Simulation summary

According to RPBE, Pd at the Σ7 (321)[-111] symmetric tilt grain boundary in bcc Mo (one solute atom per 0.93 nm²) (remark: only its sign in r2SCAN was checked against measurements) has a change in Griffith work of interfacial separation per solute atom (Rice-Wang, negative if embrittling), solute at the energetically preferred site on either fracture surface of -0.71 eV.